Simulation summary

Formula & System & Theory & Remark & Mean length of the stretching bonds [Å] & Cartesian force constant between the bond's two atoms (along the bond) [eV/Å²] \\
\hline
α-quartz SiO$_{2}$(10$\bar{1}$0) with 7.6 vicinal silanols per nm² & band of the O-H stretch of OH bonded to Si (one mode per cell) at the reacting site after the step O-H* + HfCl4 → O-HfCl3* + HCl, cell area 1.3 nm² & r2SCAN+rVV10 & the product may have lower forms & 0.964 & 49.2 \\